Q: What does r2SCAN give for the InGaP2(110)–TiRh3 interface?
A: The interface energy is 0.03 J/m².

Task: estimate the r2SCAN result for the AlN(10-10)–Hf2Si interface.
Answer: interface energy 2.10 J/m²

Task: estimate the r2SCAN result for the ZnO(10-10)–CaSn3 interface.
Answer: interface energy -1.19 J/m²

Q: What does r2SCAN give for the H-terminated diamond(001)–Ta2Se interface?
A: The interface energy is 0.41 J/m².

Q: What does r2SCAN give for the AlGaN2(0001)–YSn3 interface?
A: The interface energy is 0.06 J/m².

Task: estimate the r2SCAN result for NbIr3 on diamond(001).
Answer: interface energy 4.62 J/m²

Q: What does r2SCAN give for the AlGaN2(000-1)–TiP interface?
A: The interface energy is 0.16 J/m².

Q: What does r2SCAN give for Ir on In2AsP(001)?
A: The interface energy is 0.62 J/m².

Q: What does r2SCAN give for the GaN(10-10)–ErAs interface?
A: The interface energy is 1.07 J/m².

Task: estimate the r2SCAN result for the ZnO(0001)–MgCu2 interface.
Answer: interface energy -2.58 J/m²

Q: What does r2SCAN give for the InAs(110)–Lu3Si5 interface?
A: The interface energy is -0.22 J/m².

Q: What does r2SCAN give for the AlGaN2(000-1)–V3Pd interface?
A: The interface energy is 0.61 J/m².

Task: estimate the r2SCAN result for the 3C-SiC(001)–ZrB12 interface.
Answer: interface energy 1.60 J/m²

Q: What does r2SCAN give for the Si(111)–MoAl5 interface?
A: The interface energy is 1.20 J/m².

Q: What does r2SCAN give for C49-TiSi2 on Si(111), with segregated Cl?
A: The interface energy is 1.13 J/m².

Task: estimate the r2SCAN result for the 6H-SiC(000-1)–MgAg interface.
Answer: interface energy 2.06 J/m²

Task: estimate the r2SCAN result for the AlN(0001)–IrSi interface.
Answer: interface energy 1.96 J/m²

Q: What does r2SCAN give for ZrNi2Si2 on 4H-SiC(000-1)?
A: The interface energy is 1.44 J/m².

Q: What does r2SCAN give for the ZnO(0001)–ScSi interface?
A: The interface energy is -5.01 J/m².

Task: estimate the r2SCAN result for the GaN(10-10)–Ti2In5 interface.
Answer: interface energy 0.53 J/m²

Task: estimate the r2SCAN result for Nb3Ga on CdZnTe2(001).
Answer: interface energy 0.76 J/m²

Task: estimate the r2SCAN result for the diamond(111)–ScAu interface.
Answer: interface energy 2.67 J/m²

Q: What does r2SCAN give for Ni3Ge on AlAs(001)?
A: The interface energy is 1.19 J/m².

Q: What does r2SCAN give for InP3 on c-BN(001)?
A: The interface energy is 4.30 J/m².

Task: estimate the r2SCAN result for the GaAs(001)–NiGe interface.
Answer: interface energy 1.24 J/m²

Task: estimate the r2SCAN result for Hf2Au on GaAs(001).
Answer: interface energy 0.49 J/m²

Task: estimate the r2SCAN result for MoIr3 on AlN(0001).
Answer: interface energy 2.59 J/m²

Q: What does r2SCAN give for the GaP(001)–Zr5Ge3 interface?
A: The interface energy is 0.03 J/m².

Q: What does r2SCAN give for the Si(110)–CoSi interface, with As segregation?
A: The interface energy is 1.54 J/m².

Q: What does r2SCAN give for AuSn on GaN(0001)?
A: The interface energy is 1.29 J/m².

Task: estimate the r2SCAN result for the diamond(111)–ScNi2Ga interface.
Answer: interface energy 2.71 J/m²

Q: What does r2SCAN give for TiIr3 on InP(001)?
A: The interface energy is 0.72 J/m².